Relaxed structures from a DFT study of interstitial H near the interface of HfSiO4 on Si(001)

They can include metastable forms and reference structures, such as a clean host or a free molecule. Learned potentials proposed many of the starting structures, and made any amorphous part.

A periodic cell (H5Hf19O88Si123, net moment 1 μB), relaxed in r2SCAN:
235
Lattice="10.8885 0 0 0 10.8885 0 -1.2979 0.0441 32.6726" pbc="T T T"
O 9.238 1.44 0.13
O 1.199 3.95 0.052
O 3.586 6.827 0.059
Si 0.245 5.237 0.442
Si 4.821 5.785 0.425
Si 5.623 10.26 0.432
Si 8.098 2.513 0.622
Si 7.427 8.664 0.61
Si 10.344 0.359 0.676
Si 2.275 2.898 0.734
Si 2.545 7.937 0.714
Si 9.321 4.197 1.716
Si 6.473 1.252 1.753
Si 6.445 6.888 1.78
Si 3.833 9.548 1.834
Si 3.838 4.164 1.891
Si 9.183 9.582 1.869
Si 1.034 1.427 2.03
Si 1.097 6.739 2.047
Si 5.183 2.699 3.138
Si 7.881 5.502 3.073
Si 2.458 0.011 3.215
Si 10.55 8.185 3.209
Si 7.848 0.039 3.265
Si 10.571 2.861 3.272
Si 5.113 8.169 3.259
Si 2.498 5.442 3.372
Si 6.555 4.102 4.484
Si 3.796 1.4 4.562
Si 9.215 1.441 4.585
Si 9.181 6.83 4.551
Si 1.071 9.54 4.555
Si 6.485 9.547 4.601
Si 1.069 4.115 4.67
Si 3.813 6.848 4.677
Si 5.135 0.039 5.945
Si 10.601 0.048 5.901
Si 7.87 2.784 5.941
Si 5.209 5.452 5.92
Si 10.565 5.501 5.948
Si 7.844 8.179 5.942
Si 2.432 2.725 5.966
Si 2.413 8.212 5.971
Si 1.062 1.37 7.322
Si 6.505 1.41 7.285
Si 3.808 4.124 7.27
Si 9.23 4.127 7.325
Si 6.521 6.81 7.337
Si 1.04 6.853 7.305
Si 3.778 9.575 7.328
Si 9.223 9.568 7.251
Si 7.866 0.028 8.625
Si 5.161 2.786 8.632
Si 2.431 5.482 8.624
Si -0.328 8.217 8.63
Si 2.42 0.031 8.7
Si -0.296 2.75 8.675
Si 7.883 5.468 8.716
Si 5.141 8.19 8.675
Si 3.814 1.444 9.987
Si 9.2 1.376 10.012
Si 1.098 4.126 10.009
Si 3.767 6.824 10.028
Si 9.248 6.863 10.038
Si 1.022 9.538 10.013
Si 6.531 9.553 10.021
Si 6.499 4.099 10.06
Si 5.189 0.102 11.32
Si 7.837 2.697 11.412
Si 2.486 2.795 11.371
Si -0.257 5.495 11.363
Si 5.129 5.478 11.402
Si 2.348 8.151 11.365
Si 7.883 8.203 11.414
Si -0.332 10.902 11.364
Si 3.579 9.787 12.47
Si 1.073 1.41 12.609
Si 9.25 4.106 12.648
Si 6.546 6.784 12.749
Si 3.829 4.122 12.823
Si 1.065 6.801 12.832
Si 9.232 9.559 12.797
Si 6.482 1.35 12.857
H 4.56 8.975 13.457
Si -0.239 2.772 13.915
Si 2.375 0.103 14.007
Si 7.882 5.373 14.033
Si 5.156 2.75 14.241
Si 2.479 5.471 14.207
Si -0.327 8.169 14.164
Si 7.857 10.857 14.216
Si 5.448 7.987 14.402
Si 9.33 1.448 15.284
Si 1.063 4.027 15.413
Si 9.085 6.807 15.427
Si 1.158 9.555 15.393
Si 3.681 1.371 15.5
Si 6.622 4.07 15.572
Si 3.853 6.801 15.637
Si 6.622 9.495 15.784
Si -0.122 0.187 16.597
Si -0.487 5.295 16.578
Si 8.373 2.958 16.791
Si 5.654 5.838 16.777
Si 2.745 8.528 16.823
Si 4.916 10.781 16.824
Si 2.021 2.433 16.882
Si 7.351 7.514 16.928
O 9.376 4.194 17.248
O 0.906 1.265 17.365
O 3.866 9.631 17.518
H 9.983 10.332 17.614
O 0.325 6.181 17.671
O 5.353 0.823 18.11
O 8.213 2.035 18.099
H 5.336 5.408 18.162
O 2.064 8.229 18.283
O 2.38 2.973 18.365
O 7.674 7.48 18.535
Hf 0.584 7.162 19.312
O 3.153 0.636 19.622
Si 4.785 0.995 19.61
O -0.308 0.444 19.839
O 9.919 8.558 19.785
Hf 3.197 9.411 19.898
Hf 8.842 1.716 19.956
Hf 1.521 2.091 19.98
O 9.833 5.877 20.032
O 4.159 7.727 20.078
O 5.093 2.44 20.239
O -0.109 3.253 20.16
O 7.516 0.377 20.303
O 4.342 5.04 20.259
O 1.955 6.244 20.31
Hf 8.261 7.275 20.4
O 1.275 9.208 20.358
O 8.329 3.633 20.45
Si -0.224 9.838 20.517
O 5.206 10.531 20.472
Si 9.72 4.378 20.738
Si 3.522 6.366 20.73
Si 4.245 3.613 21.015
O 2.703 3.165 21.092
O 7.602 8.98 21.288
Si 6.625 10.356 21.445
O 7.048 6.215 21.68
O 1.387 0.943 21.888
O 9.334 1.657 22.107
O 3.173 9.757 22.058
O -0.627 9.902 22.077
O 9.949 4.718 22.317
O 3.619 6.576 22.31
O 9.297 7.353 22.378
O 4.899 3.876 22.509
O 5.735 9.239 22.613
Si 2.666 0.291 22.717
O 6.913 0.568 22.654
O 3.834 1.349 22.921
Si 8.02 1.666 23.122
Si 9.657 6.021 23.247
Hf 7.34 7.999 23.213
Hf -0.182 0.395 23.318
Hf 6.551 5.032 23.342
Hf 4.128 8.189 23.331
O 7.341 3.108 23.372
O 5.73 6.962 23.914
O 2.076 7.99 24.026
O 8.246 5.889 24.081
O 1.851 10.898 24.105
Hf 4.564 2.677 24.205
O 0.044 6.167 24.204
O 8.904 0.994 24.353
O 7.831 9.143 24.674
Si 1.344 6.814 24.891
O 5.672 1.301 25.018
O -0.235 10.019 24.959
O 5.614 4.376 25.174
O 2.45 5.665 25.217
O 3.971 9.214 25.167
O 2.999 3.107 25.332
Hf 1.743 9.431 25.728
Hf 8.862 10.324 25.8
Si 2.523 4.387 26.209
O 0.966 7.676 26.21
Si 5.909 1.095 26.582
Si 4.53 9.267 26.691
O 7.447 0.684 26.919
O -1.054 1.182 26.947
O 1.061 4.281 26.93
O 5.655 8.162 27.063
O 5.064 10.727 27.089
Hf 5.707 4.419 27.217
O 1.207 10.632 27.22
O 5.62 2.491 27.307
O 3.582 4.605 27.449
O 8.98 9.173 27.405
O 3.16 9.098 27.523
O 7.625 4.716 27.733
Si 0.21 0.781 27.816
O 1.132 2.021 28.392
O 5.185 6.146 28.643
Si 5.8 7.652 28.622
Hf 8.408 1.103 28.677
Hf 0.598 4.1 28.778
O 9.568 3.211 28.887
Si 8.471 8.895 28.904
Si 8.646 4.604 28.984
O 7.384 7.681 29
O 3.537 0.85 29.054
O -0.924 5.616 29.053
O -0.589 0.307 29.181
O 5.25 3.812 29.539
O 7.839 10.272 29.464
Si 2.311 1.701 29.574
O 1.619 5.722 29.634
O 4.906 8.57 29.586
Hf 3.677 5.049 29.695
Hf 3.348 9.782 29.656
O 7.173 2.079 29.784
O -1.086 8.515 29.818
O 2.407 3.313 29.892
O 1.615 8.779 29.922
O 7.722 4.558 30.327
Si 6.546 3.406 30.425
Hf 0.178 7.024 30.39
O 1.576 0.676 30.605
Hf 0.195 10.108 30.737
O 3.975 5.395 31.583
O 3.849 10.272 31.553
O -0.956 6.11 31.711
H 6.555 8.304 31.914
O 6.104 3.201 31.957
O -1.049 10.803 32.035
O 0.395 8.434 32.052
H 1.684 2.237 32.319

A periodic cell (H5Hf19O88Si123, charge +1), relaxed in HSE06:
235
Lattice="10.8885 0 0 0 10.8885 0 -1.2979 0.0441 32.6726" pbc="T T T"
O 1.188 3.934 0.093
O 3.591 6.813 0.099
O 9.241 1.423 0.159
Si 4.82 5.768 0.446
Si 0.242 5.224 0.466
Si 5.621 10.244 0.463
Si 8.101 2.496 0.633
Si 7.421 8.651 0.641
Si 10.343 0.342 0.702
Si 2.545 7.922 0.732
Si 2.268 2.882 0.758
Si 9.321 4.179 1.733
Si 6.478 1.236 1.769
Si 6.444 6.869 1.799
Si 3.837 4.146 1.908
Si 3.837 9.524 1.862
Si 9.18 9.568 1.893
Si 1.033 1.409 2.053
Si 1.097 6.725 2.067
Si 5.185 2.68 3.148
Si 7.881 5.484 3.085
Si 10.549 8.169 3.223
Si 2.461 10.879 3.229
Si 7.848 0.024 3.281
Si 10.57 2.844 3.287
Si 5.116 8.143 3.279
Si 2.498 5.424 3.384
Si 6.557 4.081 4.49
Si 3.8 1.379 4.569
Si 9.218 1.423 4.597
Si 9.182 6.811 4.559
Si 1.073 9.519 4.563
Si 6.49 9.525 4.611
Si 1.072 4.096 4.678
Si 3.815 6.821 4.693
Si 5.138 0.015 5.945
Si 10.607 0.028 5.904
Si 7.871 2.766 5.944
Si 5.211 5.42 5.929
Si 10.566 5.482 5.947
Si 7.851 8.16 5.949
Si 2.435 2.701 5.967
Si 2.414 8.191 5.975
Si 1.068 1.349 7.322
Si 6.512 1.382 7.279
Si 3.814 4.083 7.278
Si 9.233 4.109 7.321
Si 1.043 6.829 7.301
Si 6.523 6.789 7.33
Si 9.238 9.547 7.254
Si 3.78 9.554 7.325
Si 7.88 0.011 8.616
Si 5.162 2.73 8.637
Si 2.431 5.452 8.609
Si -0.313 8.195 8.632
Si -0.292 2.731 8.665
Si 7.884 5.449 8.702
Si 5.145 8.17 8.663
Si 2.425 10.896 8.697
Si 3.819 1.392 10.009
Si 9.21 1.362 10.004
Si 1.1 4.102 9.996
Si 6.505 4.064 10.029
Si 3.76 6.803 10.001
Si 9.247 6.845 10.021
Si 1.034 9.521 10.015
Si 6.536 9.541 9.998
Si 5.192 0.03 11.35
Si 5.119 5.433 11.347
Si -0.262 5.476 11.336
Si 7.844 2.687 11.396
Si 2.49 2.772 11.357
Si 2.372 8.135 11.362
Si 7.886 8.198 11.387
Si -0.322 10.89 11.352
Si 1.104 1.374 12.605
Si 9.243 4.108 12.632
Si 3.758 9.569 12.614
Si 6.521 6.767 12.678
Si 6.476 1.353 12.831
Si 3.825 4.11 12.8
Si 1.057 6.783 12.793
Si 9.238 9.548 12.778
Si -0.216 2.769 13.893
Si 4.929 8.003 13.879
Si 2.438 0.037 13.984
Si 7.857 5.385 14.026
Si -0.314 8.162 14.13
Si 7.9 0.021 14.176
Si 5.157 2.758 14.22
Si 2.448 5.446 14.174
H 5.768 9.069 14.783
Si 9.338 1.487 15.273
Si 1.054 4.021 15.413
Si 9.103 6.812 15.395
Si 1.145 9.555 15.363
Si 3.68 1.386 15.469
Si 6.61 4.078 15.568
Si 3.801 6.841 15.561
Si 6.751 9.678 15.895
Si -0.134 0.185 16.556
Si -0.487 5.308 16.574
Si 5.631 5.904 16.673
Si 8.369 2.977 16.798
Si 2.733 8.57 16.809
Si 4.907 10.853 16.844
Si 2.013 2.419 16.874
Si 7.377 7.525 16.891
O 9.362 4.22 17.232
O 0.915 1.236 17.299
O 3.892 9.65 17.434
O 0.319 6.212 17.645
H 9.97 10.334 17.575
O 5.331 0.867 18.135
O 8.225 2.042 18.089
H 5.245 5.583 18.069
O 2.076 8.261 18.264
O 2.354 2.944 18.358
O 7.666 7.503 18.49
Hf 0.596 7.186 19.297
O 3.153 0.647 19.64
Si 4.778 1.02 19.643
O -0.315 0.449 19.832
O 9.92 8.569 19.767
Hf 8.84 1.723 19.968
Hf 1.531 2.12 20.026
O 9.838 5.892 20.01
O 4.167 7.752 20.046
Hf 3.201 9.438 19.982
O -0.104 3.266 20.161
O 7.501 0.394 20.304
O 5.088 2.463 20.259
O 4.361 5.065 20.258
O 1.976 6.27 20.277
O 8.341 3.647 20.43
Hf 8.257 7.284 20.387
O 1.268 9.207 20.355
Si -0.23 9.846 20.513
O 5.2 10.551 20.489
Si 9.725 4.397 20.724
Si 3.538 6.396 20.712
Si 4.258 3.649 21.033
O 2.714 3.21 21.102
O 7.597 8.988 21.271
Si 6.628 10.365 21.454
O 7.066 6.231 21.669
O 1.393 0.961 21.898
O 9.328 1.66 22.103
O 3.17 9.782 22.081
O -0.622 9.916 22.069
O 9.955 4.739 22.297
O 3.624 6.628 22.285
O 9.303 7.365 22.341
O 4.909 3.902 22.523
O 5.741 9.246 22.613
Si 2.665 0.32 22.744
O 6.925 0.569 22.661
O 3.826 1.378 22.936
Si 8.026 1.67 23.129
Si 9.671 6.045 23.223
Hf 7.356 8.008 23.206
Hf -0.186 0.394 23.332
O 7.353 3.114 23.37
Hf 6.572 5.035 23.356
Hf 4.15 8.194 23.366
O 5.746 6.967 23.907
O 2.103 7.994 24.048
O 8.264 5.921 24.06
O 1.841 10.916 24.116
Hf 4.563 2.702 24.229
O 0.059 6.195 24.168
O 8.916 1.002 24.353
O 7.856 9.144 24.662
Si 1.346 6.823 24.894
O 5.662 1.316 25.029
O -0.239 10.03 24.96
O 5.632 4.386 25.174
O 2.436 5.667 25.231
O 3.972 9.23 25.188
O 3.001 3.125 25.348
Hf 1.741 9.436 25.746
Hf 8.859 10.324 25.816
Si 2.518 4.396 26.229
O 0.951 7.684 26.202
Si 5.906 1.105 26.589
Si 4.519 9.286 26.717
O 7.44 0.682 26.921
O -1.067 1.173 26.968
O 1.065 4.278 26.951
O 5.634 8.175 27.084
O 5.055 10.745 27.1
Hf 5.709 4.432 27.238
O 1.184 10.635 27.224
O 5.628 2.505 27.306
O 8.969 9.175 27.418
O 3.585 4.616 27.459
O 3.145 9.121 27.534
Si 0.197 0.778 27.837
O 7.623 4.724 27.752
O 1.121 2.015 28.411
Si 5.783 7.659 28.639
Hf 8.398 1.101 28.689
O 5.175 6.151 28.657
Hf 0.589 4.094 28.793
O 9.56 3.208 28.893
Si 8.462 8.895 28.917
Si 8.641 4.597 29
O 7.366 7.692 29.011
O 3.527 0.846 29.083
O -0.928 5.604 29.076
O -0.6 0.308 29.199
O 7.838 10.272 29.476
Si 2.298 1.694 29.591
O 5.254 3.822 29.551
O 4.885 8.57 29.6
Hf 3.669 5.043 29.716
O 1.608 5.712 29.655
Hf 3.335 9.786 29.694
O 7.165 2.08 29.789
O -1.097 8.507 29.832
O 2.398 3.307 29.9
O 1.601 8.782 29.94
O 7.721 4.549 30.341
Si 6.545 3.402 30.437
Hf 0.164 7.013 30.409
O 1.568 0.664 30.616
Hf 0.18 10.097 30.752
O 3.964 5.38 31.605
O 3.841 10.263 31.589
O -0.952 6.096 31.74
H 6.55 8.294 31.947
O 6.112 3.186 31.969
O 0.403 8.417 32.068
O -1.047 10.778 32.071
H 1.664 2.225 32.334

A periodic cell (H5Hf19O88Si123, net moment 1 μB), relaxed in HSE06:
235
Lattice="10.8885 0 0 0 10.8885 0 -1.2979 0.0441 32.6726" pbc="T T T"
O 1.21 3.93 0.089
O 3.608 6.809 0.099
O 9.258 1.417 0.158
Si 4.836 5.763 0.443
Si 0.259 5.216 0.469
Si 5.636 10.236 0.455
Si 8.118 2.49 0.636
Si 7.44 8.645 0.635
Si 10.359 0.335 0.704
Si 2.56 7.916 0.73
Si 2.288 2.877 0.757
Si 9.341 4.17 1.737
Si 6.495 1.226 1.768
Si 6.468 6.859 1.792
Si 3.857 4.14 1.907
Si 3.856 9.516 1.86
Si 9.197 9.56 1.893
Si 1.054 1.402 2.051
Si 1.115 6.718 2.067
Si 5.205 2.672 3.149
Si 7.903 5.477 3.087
Si 10.569 8.162 3.225
Si 2.481 10.874 3.23
Si 7.866 0.015 3.283
Si 10.593 2.835 3.29
Si 5.142 8.133 3.273
Si 2.52 5.417 3.385
Si 6.58 4.071 4.491
Si 3.821 1.371 4.572
Si 9.24 1.411 4.597
Si 9.206 6.802 4.563
Si 1.096 9.513 4.565
Si 6.514 9.511 4.612
Si 1.096 4.087 4.681
Si 3.844 6.812 4.689
Si 10.629 0.02 5.909
Si 7.893 2.753 5.945
Si 5.235 5.411 5.932
Si 5.157 10.887 5.943
Si 2.458 2.694 5.975
Si 10.592 5.474 5.951
Si 2.447 8.184 5.97
Si 7.879 8.152 5.957
Si 1.09 1.34 7.329
Si 6.535 1.359 7.273
Si 3.842 4.075 7.286
Si 9.257 4.097 7.321
Si 1.084 6.819 7.295
Si 6.547 6.78 7.334
Si 3.802 9.546 7.335
Si 9.27 9.534 7.267
Si 5.187 2.705 8.631
Si 2.464 5.45 8.62
Si -0.253 8.189 8.632
Si 7.899 10.883 8.622
Si -0.271 2.723 8.672
Si 7.909 5.438 8.702
Si 5.168 8.159 8.672
Si 2.445 10.889 8.71
Si 9.227 1.349 10.007
Si 3.841 1.383 10.018
Si 6.528 4.038 10.016
Si 1.128 4.097 9.998
Si 3.786 6.804 10.023
Si 9.301 6.832 9.996
Si 1.077 9.509 10.048
Si 6.555 9.528 10.011
Si 5.137 5.391 11.33
Si -0.227 5.471 11.341
Si 5.206 0.021 11.364
Si 7.865 2.677 11.399
Si 2.508 2.769 11.366
Si 2.433 8.146 11.418
Si 7.955 8.182 11.351
Si -0.312 10.878 11.362
Si 6.705 6.601 12.536
Si 1.1 1.382 12.604
Si 9.296 4.073 12.625
Si 3.789 9.603 12.688
Si 6.492 1.345 12.828
Si 3.84 4.108 12.817
Si 1.076 6.791 12.804
Si 9.238 9.544 12.791
H 5.888 7.498 13.552
Si -0.209 2.741 13.907
Si 2.425 0.068 13.982
Si 7.931 5.326 14.018
Si -0.307 8.165 14.143
Si 5.157 2.732 14.225
Si 2.476 5.474 14.184
Si 7.84 10.855 14.192
Si 4.869 8.56 14.436
Si 9.31 1.447 15.262
Si 1.055 4.044 15.399
Si 9.084 6.826 15.397
Si 1.167 9.564 15.366
Si 3.662 1.38 15.494
Si 6.614 4.067 15.542
Si 3.796 6.862 15.613
Si 6.529 9.565 15.762
Si -0.136 0.183 16.553
Si -0.5 5.316 16.559
Si 5.639 5.879 16.669
Si 8.365 2.967 16.773
Si 2.735 8.564 16.831
Si 1.997 2.442 16.866
Si 7.324 7.55 16.866
Si 4.877 10.819 16.86
O 9.368 4.204 17.206
O 0.895 1.259 17.295
O 3.836 9.67 17.584
H 9.99 10.33 17.587
O 0.296 6.199 17.66
O 5.298 0.883 18.134
O 8.214 2.061 18.088
H 5.286 5.502 18.06
O 2.025 8.282 18.286
O 2.327 2.967 18.358
O 7.64 7.531 18.473
Hf 0.564 7.19 19.295
Si 4.751 1.037 19.638
O 3.123 0.678 19.665
O -0.331 0.469 19.835
O 9.898 8.584 19.77
Hf 3.165 9.445 19.882
Hf 8.822 1.744 19.955
Hf 1.507 2.135 20.01
O 9.796 5.905 20.008
O 4.128 7.764 20.066
O -0.138 3.281 20.157
O 7.492 0.413 20.306
O 5.064 2.481 20.26
O 4.327 5.082 20.258
O 1.936 6.276 20.291
O 8.308 3.659 20.443
Hf 8.227 7.31 20.356
O 1.249 9.232 20.368
Si -0.246 9.863 20.511
O 5.183 10.571 20.481
Si 9.693 4.411 20.722
Si 3.497 6.407 20.719
Si 4.225 3.663 21.025
O 2.683 3.224 21.102
O 7.57 9.004 21.259
Si 6.605 10.385 21.439
O 7.043 6.249 21.66
O 1.367 0.98 21.903
O 9.312 1.683 22.111
O 3.157 9.792 22.066
O -0.651 9.935 22.066
O 9.935 4.756 22.294
O 3.591 6.625 22.296
O 9.276 7.384 22.341
O 4.883 3.918 22.516
O 5.725 9.267 22.609
Si 2.647 0.321 22.725
O 6.905 0.581 22.657
O 3.804 1.386 22.938
Si 8.003 1.685 23.126
Si 9.644 6.062 23.216
Hf 7.33 8.025 23.188
Hf -0.204 0.416 23.317
Hf 6.545 5.063 23.331
Hf 4.113 8.223 23.327
O 7.312 3.121 23.372
O 5.721 6.982 23.884
O 2.072 8.005 24.039
O 8.238 5.927 24.054
O 1.827 10.917 24.105
Hf 4.565 2.705 24.209
O 0.031 6.206 24.171
O 8.89 1.013 24.355
O 7.839 9.143 24.665
Si 1.322 6.833 24.889
O 5.659 1.322 25.027
O -0.253 10.046 24.957
O 5.621 4.402 25.174
O 2.412 5.677 25.231
O 3.951 9.226 25.179
O 3.007 3.138 25.337
Hf 1.721 9.447 25.724
Hf 8.843 10.332 25.8
Si 2.516 4.402 26.22
O 0.934 7.696 26.199
Si 5.896 1.109 26.585
Si 4.506 9.283 26.703
O 7.429 0.685 26.926
O 9.815 1.18 26.971
O 1.066 4.271 26.951
O 5.625 8.174 27.075
O 5.048 10.742 27.087
Hf 5.707 4.433 27.217
O 1.185 10.642 27.217
O 5.617 2.507 27.307
O 8.969 9.192 27.417
O 3.583 4.623 27.453
O 3.142 9.12 27.537
O 7.623 4.718 27.744
Si 0.193 0.778 27.833
O 1.117 2.012 28.413
O 5.181 6.146 28.65
Si 5.783 7.657 28.627
Hf 8.396 1.095 28.686
Hf 0.589 4.09 28.792
O 9.56 3.206 28.895
Si 8.463 8.897 28.912
Si 8.639 4.594 28.993
O 7.367 7.693 28.996
O 3.527 0.844 29.079
O -0.93 5.602 29.072
O -0.599 0.302 29.197
O 7.837 10.268 29.483
Si 2.298 1.691 29.588
O 5.25 3.815 29.562
O 4.888 8.562 29.596
Hf 3.674 5.039 29.708
O 1.607 5.708 29.655
Hf 3.338 9.78 29.682
O 7.168 2.079 29.788
O -1.098 8.502 29.828
O 2.399 3.303 29.896
O 1.604 8.777 29.935
O 7.72 4.551 30.335
Si 6.548 3.4 30.439
Hf 0.164 7.008 30.406
O 1.57 0.66 30.614
Hf 0.185 10.091 30.747
O 3.97 5.377 31.597
O 3.851 10.257 31.581
O -0.945 6.087 31.739
H 6.573 8.291 31.941
O 6.128 3.183 31.974
O 0.414 8.409 32.064
O -1.036 10.769 32.071
H 1.685 2.222 32.331

A periodic cell (H5Hf19O88Si123, charge -1), relaxed in HSE06:
235
Lattice="10.8885 0 0 0 10.8885 0 -1.2979 0.0441 32.6726" pbc="T T T"
O 1.197 3.935 0.093
O 3.597 6.812 0.094
O 9.256 1.42 0.158
Si 4.829 5.769 0.439
Si 0.252 5.226 0.467
Si 5.626 10.243 0.45
Si 8.117 2.494 0.636
Si 7.428 8.652 0.642
Si 10.358 0.338 0.702
Si 2.553 7.923 0.729
Si 2.276 2.884 0.763
Si 9.331 4.179 1.739
Si 6.486 1.235 1.765
Si 6.451 6.868 1.8
Si 3.847 4.149 1.908
Si 3.846 9.525 1.86
Si 9.188 9.568 1.895
Si 1.042 1.409 2.057
Si 1.104 6.729 2.066
Si 7.888 5.484 3.092
Si 5.192 2.68 3.15
Si 10.555 8.169 3.229
Si 2.469 10.879 3.235
Si 7.853 0.024 3.284
Si 10.578 2.843 3.295
Si 5.125 8.144 3.283
Si 2.506 5.426 3.387
Si 6.562 4.081 4.498
Si 3.807 1.38 4.577
Si 9.221 1.422 4.604
Si 9.188 6.811 4.568
Si 1.079 9.521 4.571
Si 6.498 9.526 4.62
Si 1.08 4.098 4.686
Si 3.822 6.823 4.698
Si 10.609 0.028 5.916
Si 5.215 5.421 5.941
Si 5.141 0.015 5.956
Si 2.441 2.704 5.98
Si 7.873 2.764 5.953
Si 10.573 5.483 5.958
Si 2.421 8.192 5.983
Si 7.86 8.162 5.965
Si 1.07 1.35 7.334
Si 6.512 1.384 7.293
Si 3.819 4.087 7.296
Si 9.235 4.109 7.33
Si 1.051 6.832 7.313
Si 6.526 6.792 7.345
Si 9.247 9.546 7.277
Si 3.783 9.553 7.34
Si 2.438 5.461 8.63
Si 7.872 10.895 8.632
Si -0.293 2.733 8.678
Si 5.165 2.733 8.659
Si 7.887 5.449 8.715
Si -0.292 8.198 8.657
Si 5.144 8.168 8.684
Si 2.424 10.896 8.712
Si 3.817 1.388 10.026
Si 9.203 1.361 10.013
Si 1.101 4.107 10.008
Si 3.761 6.809 10.037
Si 9.254 6.846 10.03
Si 6.528 9.54 10.024
Si 6.501 4.077 10.052
Si 1.057 9.518 10.055
Si 5.164 0.017 11.382
Si 7.834 2.684 11.406
Si 2.485 2.773 11.367
Si -0.254 5.484 11.354
Si 5.133 5.453 11.385
Si 2.416 8.162 11.43
Si 7.883 8.179 11.395
Si -0.332 10.888 11.362
Si 1.097 1.368 12.607
Si 9.24 4.105 12.63
Si 6.492 6.816 12.726
Si 3.819 9.545 12.738
Si 6.47 1.339 12.836
Si 3.823 4.108 12.81
Si 1.063 6.796 12.817
Si 9.213 9.551 12.779
Si -0.242 2.749 13.892
Si 2.404 0.033 14.006
Si 7.842 5.385 14.003
Si -0.339 8.175 14.14
Si 5.175 8.205 14.123
Si 5.133 2.729 14.232
Si 2.476 5.467 14.189
Si 7.825 10.843 14.198
Si 9.292 1.451 15.253
Si 1.037 4.039 15.377
Si 9.063 6.819 15.385
Si 1.121 9.542 15.396
Si 3.642 1.372 15.502
Si 6.6 4.066 15.544
Si 3.855 6.865 15.533
H 3.77 9.531 15.647
Si 6.485 9.481 15.671
Si -0.509 5.316 16.532
Si -0.16 0.192 16.55
Si 5.622 5.862 16.678
Si 2.894 8.68 16.73
Si 1.983 2.446 16.844
Si 8.358 2.975 16.759
Si 4.849 10.767 16.838
Si 7.313 7.54 16.857
O 9.359 4.213 17.193
O 0.882 1.266 17.29
O 0.297 6.2 17.624
H 9.944 10.377 17.595
O 3.935 9.683 17.797
O 5.344 0.895 18.076
O 8.224 2.078 18.085
H 5.26 5.492 18.069
O 2.137 8.255 18.205
O 2.327 2.98 18.333
O 7.656 7.54 18.465
Hf 0.653 7.242 19.204
Si 4.793 1.045 19.579
O 3.163 0.703 19.661
O 9.947 8.595 19.734
O -0.292 0.493 19.822
Hf 3.233 9.437 19.817
Hf 8.861 1.77 19.935
Hf 1.54 2.128 19.979
O 9.836 5.922 19.984
O -0.108 3.285 20.141
O 5.102 2.491 20.22
O 4.171 7.762 20.15
O 7.546 0.426 20.296
O 4.342 5.09 20.26
O 1.952 6.293 20.271
Hf 8.289 7.321 20.32
O 1.298 9.265 20.284
O 8.347 3.679 20.444
O 5.229 10.588 20.448
Si -0.197 9.876 20.469
Si 9.739 4.434 20.698
Si 3.501 6.401 20.741
Si 4.254 3.656 20.997
O 2.715 3.216 21.083
O 7.608 9.012 21.236
Si 6.642 10.395 21.405
O 7.089 6.256 21.642
O 1.391 0.989 21.9
O -0.592 9.93 22.031
O 9.344 1.685 22.109
O 3.183 9.798 22.069
O 9.983 4.772 22.275
O 3.569 6.588 22.328
O 9.307 7.398 22.339
O 4.92 3.911 22.49
O 6.931 0.58 22.639
O 5.753 9.266 22.58
Si 2.672 0.325 22.712
O 3.825 1.393 22.939
Si 8.026 1.684 23.111
Si 9.674 6.068 23.2
Hf 7.349 8.03 23.15
Hf -0.178 0.416 23.286
Hf 6.579 5.074 23.288
Hf 4.122 8.228 23.282
O 7.331 3.117 23.363
O 5.745 6.978 23.844
O 8.269 5.913 24.036
O 2.08 8.017 24.029
O 1.848 0.038 24.098
Hf 4.601 2.714 24.182
O 0.05 6.205 24.174
O 8.907 1.005 24.343
O 7.859 9.13 24.653
Si 1.341 6.841 24.881
O -0.232 10.043 24.94
O 5.689 1.331 25.012
O 5.65 4.413 25.165
O 2.436 5.692 25.232
O 3.973 9.212 25.16
O 3.042 3.152 25.321
Hf 1.735 9.456 25.698
Hf 8.861 10.325 25.773
Si 2.543 4.408 26.206
O 0.955 7.705 26.192
Si 5.916 1.112 26.568
Si 4.524 9.284 26.683
O 7.445 0.678 26.915
O 1.093 4.269 26.939
O -1.058 1.184 26.962
O 5.645 8.181 27.069
O 5.058 10.749 27.064
Hf 5.726 4.436 27.189
O 1.205 10.643 27.208
O 5.645 2.509 27.299
O 3.605 4.625 27.447
O 8.986 9.197 27.407
O 3.167 9.124 27.53
O 7.64 4.724 27.736
Si 0.209 0.776 27.821
O 1.129 2.013 28.407
O 5.198 6.149 28.643
Si 5.799 7.66 28.619
Hf 8.411 1.093 28.669
Hf 0.606 4.094 28.777
O 9.576 3.211 28.883
Si 8.479 8.901 28.898
Si 8.654 4.597 28.984
O 7.383 7.696 28.989
O 3.534 0.844 29.079
O -0.916 5.606 29.065
O -0.585 0.3 29.186
O 7.852 10.27 29.474
Si 2.305 1.694 29.584
O 5.261 3.813 29.565
O 1.621 5.713 29.646
O 4.905 8.563 29.594
Hf 3.693 5.041 29.698
Hf 3.351 9.776 29.666
O 7.189 2.08 29.78
O -1.084 8.504 29.82
O 2.41 3.307 29.888
O 1.613 8.783 29.93
O 7.735 4.551 30.327
Si 6.564 3.398 30.431
Hf 0.175 7.01 30.401
O 1.571 0.673 30.616
Hf 0.192 10.098 30.744
O 3.97 5.388 31.593
O 3.85 10.255 31.574
O -0.938 6.093 31.734
H 6.56 8.293 31.948
O 6.14 3.185 31.966
O 0.416 8.416 32.058
O -1.032 10.775 32.068
H 1.67 2.229 32.335
